DFT results

## entrance-channel complex of the gas-phase WO2Cl2 + CH3OH → WO2(CH3O)Cl + HCl protolysis, multiplicity: singlet
ωB97X-D3(BJ) results
tungsten–chlorine distance for the bond that the reaction cleaves: 2.34 Å
W-Cl Mayer bond order (bond broken by the reaction): 0.92
hydrogen–oxygen distance for the bond that the reaction cleaves: 0.97 Å
H-O Mayer bond order (bond broken by the reaction): 0.94
r(W–O) for the bond made in the reaction: 2.25 Å
Mayer bond order of the W–O bond formed in the reaction: 0.34

## gas-phase silylation reaction WCl5 + Si2H6 → W(SiH3)Cl4 + SiH3Cl
ωB97X-D3(BJ) results
length of the first reactant's tungsten–chlorine bond undergoing reaction: 2.30 Å
W-Cl Mayer BO (reacting bond, reactant 1): 1.10
Hirshfeld charge of W in the first reactant: 0.51 e
bond length r(Si–Si) for the reacting bond of reactant 2: 2.33 Å
second-reactant Si–Si Mayer bond order for the bond that reacts: 0.95
Hirshfeld stockholder charge on the Si atom where the second reactant reacts: 0.2 e

## post-reactive complex for WOCl4 + Al(CH3)3 → WO(CH3)Cl3 + Al(CH3)2Cl (ligand exchange, gas phase), multiplicity: singlet
ωB97X-D3(BJ) results
tungsten–chlorine distance for the bond that the reaction cleaves: 2.68 Å
W-Cl Mayer bond order (bond broken by the reaction): 0.44
aluminum–carbon distance for the bond that the reaction cleaves: 3.73 Å
Al-C Mayer bond order (bond broken by the reaction): 0.00
r(W–C) for the bond made in the reaction: 2.13 Å
Mayer bond order of the W–C bond formed in the reaction: 1.09

## gas-phase ligand-exchange intermediate (reactants WOCl4 + BH3, products WH(O)Cl3 + BH2Cl), spin multiplicity 1, containing both the breaking and the forming bonds
ωB97X-D3(BJ) results
tungsten–chlorine distance for the bond that the reaction cleaves: 2.62 Å
W-Cl Mayer bond order (bond broken by the reaction): 0.40
boron–hydrogen distance for the bond that the reaction cleaves: 1.35 Å
B-H Mayer bond order (bond broken by the reaction): 0.44
r(W–H) for the bond made in the reaction: 1.85 Å
Mayer bond order of the W–H bond formed in the reaction: 0.47

## the reactant complex of the gas-phase reaction WCl5 + B(OH)(OSiH3)2 → W(OB(OSiH3)2)Cl4 + HCl, doublet; second reactant: a molecular model of boron's hydroxyl; surface modeled: silica
ωB97X-D3(BJ) results
tungsten–chlorine distance for the bond that the reaction cleaves: 2.32 Å
W-Cl Mayer bond order (bond broken by the reaction): 1.05
hydrogen–oxygen distance for the bond that the reaction cleaves: 0.97 Å
H-O Mayer bond order (bond broken by the reaction): 0.86
r(W–O) for the bond made in the reaction: 2.23 Å
Mayer bond order of the W–O bond formed in the reaction: 0.29

## gaseous WCl4⁻, quartet, anion of: tungsten tetrachloride
ωB97X-D3(BJ) results
distance from central W to ligand Cl: 2.343 Å
minimum Cl-W-Cl angle: 90 degrees
maximum bond angle θ(Cl-W-Cl): 122 degrees

## the reactant complex of the gas-phase abstraction WOCl4 + SiH3 → WOCl3 + SiH3Cl, doublet
ωB97X-D3(BJ) results
tungsten–chlorine distance for the bond that the reaction cleaves: 2.30 Å
W-Cl Mayer bond order (bond broken by the reaction): 1.05
r(Si–Cl) for the bond made in the reaction: 3.29 Å
Mayer bond order of the Si–Cl bond formed in the reaction: 0.04

## the reactant complex of the gas-phase insertion WCl5 + SiF2 → W(SiClF2)Cl4, doublet
ωB97X-D3(BJ) results
tungsten–chlorine distance for the bond that the reaction cleaves: 2.44 Å
W-Cl Mayer bond order (bond broken by the reaction): 0.66
r(W–Si) for the bond made in the reaction: 3.30 Å
Mayer bond order of the W–Si bond formed in the reaction: 0.03
r(Si–Cl) for the bond made in the reaction: 2.49 Å
Mayer bond order of the Si–Cl bond formed in the reaction: 0.51